Computed values

| compound | theory | new B–F bond length in the second product [Å] | MBO(B–F) for the new bond in the second product | Hirshfeld charge at the B center of the second product [e] |
|---|---|---|---|---|
| bimolecular gas-phase exchange MoHF$_{5}$ + BH$_{3}$ → MoH$_{2}$F$_{4}$ + BH$_{2}$F | ωB97X-D3(BJ) | 1.32 | 1.21 | 0.26 |